compound & space group & method & remark & result \\
\hline
rhombohedral RbMgZnBO3Br2 & R3 & vdW-DF-cx & - & hole eff. mass (directional harmonic avg.) 2.140 m_e \\
triclinic As4Te3SeCl4 & P1 & r2SCAN+D3(BJ) & - & hole eff. mass (directional harmonic avg.) 0.516 m_e; shear modulus (VRH average) 7.59 GPa; Young's modulus E in the Hill approximation 19.94 GPa; highest phonon frequency at q = 0 for the cell used in the calculation 252.5 cm-1; Poisson's ratio (Hill) 0.314 \\
La2H2Te2SeS & Pm & rev-vdW-DF2 & doubtful & hole eff. mass (directional harmonic avg.) 0.676 m_e \\
tetragonal cesium rubidium calcium fluoride (CsRbCaF4) & I4mm & DFT (LDA) & doubtful & hole eff. mass (directional harmonic avg.) 3.576 m_e \\
trigonal Lu2SSeH2 & P-3m1 & DFT-r2SCAN & - & hole eff. mass (directional harmonic avg.) 0.230 m_e \\
orthorhombic CsLiAuBi intermetallic & Ama2 & GAM & doubtful: the gap is so narrow that the bands may be inverted & hole eff. mass (directional harmonic avg.) 0.134 m_e \\
tetragonal silver indium aluminum telluride (AgIn4AlTe8) & P-42m & mBEEF & doubtful & hole eff. mass (directional harmonic avg.) 0.884 m_e \\
Ga2GeS & I-42d & DFT-PBEsol & doubtful & hole eff. mass (directional harmonic avg.) 0.165 m_e \\
monoclinic potassium aluminum selenide (KAlSe2) & C2 & DFT-PBEsol & doubtful & hole eff. mass (directional harmonic avg.) 1.775 m_e \\
triclinic RbMgAsBr3Cl3 & P1 & sX-LDA & doubtful & hole eff. mass (directional harmonic avg.) 4.059 m_e \\
monoclinic yttrium scandium gold oxide (YScAu2O6) & P2/m & rMS-RPBEl & doubtful & hole eff. mass (directional harmonic avg.) 0.978 m_e \\
Ca2AlTaO6 & Fm-3m & BLYP & - & hole eff. mass (directional harmonic avg.) 1.163 m_e \\
rhombohedral Rb3K2AgBiSb & R3m & DFT-r2SCAN & doubtful & hole eff. mass (directional harmonic avg.) 0.960 m_e \\
MgZnSn2As4 & I-4 & HSE12s+SOC & - & hole eff. mass (directional harmonic avg.) 0.151 m_e \\
rhombohedral In3GaP3Sb & R3m & r2SCAN-L & - & hole eff. mass (directional harmonic avg.) 0.116 m_e \\
tetragonal magnesium gold oxide (MgAu2O4) & I4_1/a & optPBE-vdW & doubtful & hole eff. mass (directional harmonic avg.) 1.029 m_e \\